## RhCl3* + SiH3* → RhCl2* + SiH3Cl* on Si-terminated RhSi(011) (MnP-type, b < a < c)
rev-vdW-DF2 results
remark: further bonds break past the saddle
Rh-Cl distance in the transition state (breaking bond): 2.44 Å
Cl-Si distance in the transition state (forming bond): 2.82 Å
magnitude of the transition state's imaginary frequency (rigid slab): 173 cm-1
net Bader charge on the adsorbate in the transition state: -1.70 e
zero-point correction to the forward barrier: -0.05 eV

## elementary step RhCl(CO)<sub>2</sub>* → Rh(CO)<sub>2</sub>* + Cl* on NH-covered Rh(111) with 6.0 preadsorbed NH per nm², 1.01 nm² cell
rev-vdW-DF2 results
remark: the barrier may be too high, as the path starts above the reactants' lowest state; the saddle has no imaginary mode on a rigid slab
Rh-Cl distance in the transition state (breaking bond): 4.13 Å
net Bader charge on the adsorbate in the transition state: -0.55 e
zero-point correction to the forward barrier: -0.01 eV

## the reaction RhCl2* → RhCl* + Cl* on Al/Rh-terminated RhAl(110)
rev-vdW-DF2 results
Rh-Cl distance in the transition state (breaking bond): 2.99 Å
magnitude of the transition state's imaginary frequency (rigid slab): 68 cm-1
net Bader charge on the adsorbate in the transition state: -1.77 e
zero-point correction to the forward barrier: -0.02 eV